Crystal & Case & Theory & Remark & Result \\
\hline
Pca2_1 HfO₂ (111) slab in vacuum (3 cation layers) & bulk polarization along c, pristine surfaces & r2SCAN+rVV10 & not checked against measurements & cation Bader charge averaged over cation layer 1 (layer 1 at the positive polar face) 2.63 e; cation Bader charge averaged over cation layer 2 (layer 1 at the positive polar face) 2.66 e; cation Bader charge averaged over cation layer 3 (layer 1 at the positive polar face) 2.64 e \\
Pca2_1 Hf₀.₅Zr₀.₅O₂ (101) slab in vacuum (8 cation layers) & polar c axis, layer-by-layer Hf/Zr ordering, coverage of 3 H₂O on each face with 1 H⁺ relocated from the positive to the negative face, both per 37 Å² & r2SCAN+rVV10 & not checked against measurements & cation Bader charge averaged over cation layer 1 (layer 1 at the positive polar face) 2.66 e; cation Bader charge averaged over cation layer 2 (layer 1 at the positive polar face) 2.67 e; cation Bader charge averaged over cation layer 3 (layer 1 at the positive polar face) 2.67 e; cation Bader charge averaged over cation layer 4 (layer 1 at the positive polar face) 2.67 e; cation Bader charge averaged over cation layer 5 (layer 1 at the positive polar face) 2.67 e; cation Bader charge averaged over cation layer 6 (layer 1 at the positive polar face) 2.67 e \\
unsupported (1̄11) nanosheet comprising 5 cationic layers of m-ZrO₂ (P21/c) & each face losing 4 O per 44 Å² and gaining 2 F for every O lost & r2SCAN+rVV10 & not checked against measurements & cation Bader charge averaged over cation layer 1 on both sides (layer 1 = outermost) 2.75 e; cation Bader charge averaged over cation layer 2 on both sides (layer 1 = outermost) 2.68 e; cation Bader charge averaged over cation layer 3 on both sides (layer 1 = outermost) 2.68 e \\
a free-standing (100) film of 6 cation layers cut from θ (C2/m) Al2O3 & indexed on a 11.8 × 2.9 × 5.6 Å cell, 2×1 cell, with 3 H2O taken up on each face per 33 Å² cell & r2SCAN+rVV10 & not checked against measurements & cation Bader charge averaged over cation layer 1 on both sides (layer 1 = outermost) 2.50 e; cation Bader charge averaged over cation layer 2 on both sides (layer 1 = outermost) 2.51 e; cation Bader charge averaged over cation layer 3 on both sides (layer 1 = outermost) 2.50 e \\
brookite TiO₂(100) (Pbca, free-standing slab, 6 cation layers) & 1 adsorbed HF per face per 28 Å² surface unit cell, indices based on a 9.2 × 5.4 × 5.1 Å unit cell & r2SCAN+rVV10 & not checked against measurements & cation Bader charge averaged over cation layer 1 on both sides (layer 1 = outermost) 2.31 e; cation Bader charge averaged over cation layer 2 on both sides (layer 1 = outermost) 2.35 e; cation Bader charge averaged over cation layer 3 on both sides (layer 1 = outermost) 2.35 e \\